First-principles data

Na2MnTeO6 in No. 146, spins alternating (10-10) planes by r2SCAN => computed bandgap energy 2.8 eV